First-principles data

With mBEEF, we obtain for a neutral Cl interstitial in InSbCl6 [P312] (24-atom cell) a net spin moment of the cell of 1 μB and a largest spin moment on one atom of 0.433 μB. With r2SCAN+D3(BJ), we obtain for monoclinic Ge$_2$Ga$_2$Bi$_2$SeS [Pm] a calculated band gap of 0.30 eV. Calculations on tetragonal InGa$_4$P$_5$(1 0 0) surface [I-4m2] (3.9 Å thick) with DFT (r2SCAN) yield a surface energy of 0.68 J/m². With r2SCAN+rVV10, we obtain for the (010) surface of Tl2ZrSe3 [P21/m] (8.0 Å film) (remark: doubtful: it includes the strain energy of another functional's geometry) a surface energy of 0.45 J/m². With DFT (r2SCAN), we obtain for LaIr2Al2 [P4/nmm] a formation energy of -0.97 eV per atom. Calculations on monoclinic Ta$_2$Nb$_9$ [C2/m] with DFT (r2SCAN) yield a volume of 18.0 Å³ per atom. With r2SCAN+rVV10, we obtain for LiTaCoGa [F-43m] an electron effective mass of 3.16 electron masses. Calculations on trigonal SnHgS$_2$(10-10) surface [P-3m1] (12.6 Å thick) with hybrid DFT (HSE06) yield an electron affinity of 4.95 eV. Calculations on a two-dimensional crystal of CoPtSe$_4$ with BLYP yield a density of states within about 0.4 eV of the Fermi level of 0.834 states/eV per atom. Calculations on the (010) surface of Cs2ZnSi [Cmcm] (7.8 Å film) with hybrid DFT (HSE06) yield a calculated band gap of 0.00 eV. With DFT (r2SCAN), we obtain for Pb substituting for In in Au3In3Sb [R-3] (1 in 12) (remark: doubtful: it includes the strain energy of another functional's geometry) a substitution energy of 0.22 eV. With AM05, we obtain for substitutional indium on the silicon site ($\mathrm{In_{Si}}$) in cubic FeSi [Pm-3m] (1 in every 16 substituted) (remark: doubtful: the average over energy may be far from the value at the Fermi level itself, and can even change the other way) a density of states within about 0.4 eV of the Fermi level of 0.345 states/eV per atom. With HISS, we obtain for RbKS [Pnma] a calculated widest gap near the Fermi level of 3.751 eV and a calculated gap between filled and empty levels of 3.751 eV. With DFT (PBEsol), we obtain for substitutional germanium on the gallium site ($\mathrm{Ge_{Ga}}$) (site 1 of 2) in tetragonal FeIr$_4$ZnGa$_2$ [P4/mmm] (1 in every 8 substituted) (remark: doubtful: the average over energy may be far from the value at the Fermi level itself, and can even change the other way) a density of states within about 0.4 eV of the Fermi level of 0.465 states/eV per atom and a spin polarisation near the Fermi level of -43.03 %. With vdW-DF-C09, we obtain for a sheet of CrSb3S8 [R-3m] (2 layers) a cleavage energy of 0.39 J/m². With hybrid DFT (HSE06), we obtain for orthorhombic Cs$_2$Ni$_3$S$_4$ [Fmmm] a calculated band gap of 2.43 eV. Calculations on a neutral rhodium-on-phosphorus antisite defect ($\mathrm{Rh_{P}}$) in trigonal La$_3$Rh$_9$P$_2$ [P-3m1] (28-atom supercell) with DFT (r2SCAN) yield a mean outward shift of the defect site's first shell of neighbours of 0.170 Å and a largest shift of a host atom of 0.330 Å. Calculations on rhombohedral LaYGeSe [R3m] with PET-MAD-S 1.6 (machine-learned potential) yield a bulk modulus of 58 GPa. With HSE12s, we obtain for a thin (10-10)-oriented layer of Mg$_6$MnGa$_2$ (film thickness ~14 Å, plane indexed on the ordered lattice, In replacing the outermost Ga atoms) (remark: doubtful) a work function of 3.92 eV. With DFT (PBEsol), we obtain for orthorhombic BaTeSe(1 0 0) surface [Imm2] (8.7 Å thick) a density of states within about 0.2 eV of the Fermi level of 0.217 states/eV per atom. Calculations on substitutional arsenic on the phosphorus site ($\mathrm{As_{P}}$) (3-fold site) in trigonal Sr$_3$Ag$_2$Zn$_2$P$_4$ [P-3m1] (1 in every 12 substituted) with DFT (r2SCAN) yield a density of states within about 0.4 eV of the Fermi level of 0.070 states/eV per atom. With optB88-vdW, we obtain for the (001) surface of NbPtAu [Cmcm] (11.6 Å film) (remark: doubtful: it includes the strain energy of another functional's geometry) a surface energy of 2.12 J/m². With r2SCAN+rVV10, we obtain for rhombohedral Hf$_2$Ta$_3$V$_2$C$_7$ [R3m] (remark: doubtful: it includes the strain energy of another functional's geometry) a formation energy of -0.81 eV per atom. Calculations on In substituting for Hf (next to 6 S) in a sheet of Hf2SnS5Se (1 in 6) with DFT (PBEsol) (remark: doubtful) yield a work function of 6.39 eV. With DFT-LDA, we obtain for Co [Fm-3m] a magnetic moment of 1.59 μB per atom. Measurements on it find a saturation moment per atom of 1.7 μB (fcc, approximate value). With DFT (PBEsol), we obtain for monoclinic CdZn$_4$Te$_5$ [Cm] a volume of 29.1 Å³ per atom. Calculations on tetragonal ZrPd$_2$Al$_5$(1 0 0) surface [I4/mmm] (6.1 Å thick) with r2SCAN+D3(BJ)-ATM yield a surface energy of 1.93 J/m². With DFT-LDA, we obtain for tetragonal NaLi$_2$AgI$_4$(1 0 0) surface [I-42m] (13.2 Å thick) a calculated band gap of 2.53 eV. With DFT (r2SCAN), we obtain for a neutral titanium-on-chromium antisite defect ($\mathrm{Ti_{Cr}}$) in triclinic Ti$_2$CrMoC$_4$ [P-1] (32-atom supercell) a density of states within about 0.4 eV of the Fermi level of 0.289 states/eV per atom, a spin polarisation near the Fermi level of -4.23 %, a net spin moment of the cell of 2.108 μB and a largest spin moment on one atom of 2.046 μB. Calculations on the (100) surface of Cs2UO4 [I4/mmm] (8.7 Å film) with PBEsol+U yield a surface energy of 0.48 J/m². With HSEsol, we obtain for the (100) surface of PrSF [P4/nmm] (3.9 Å film) a magnetic moment of 0.67 μB per atom. Calculations on a neutral vacancy on the tellurium sublattice ($\mathrm{V_{Te}}$) (site 3 of 3) in trigonal Mo$_2$STe$_3$ [P3m1] (24-atom supercell) with rev-vdW-DF2 yield a mean outward shift of the defect site's first shell of neighbours of -0.104 Å and a largest shift of a host atom of 0.134 Å.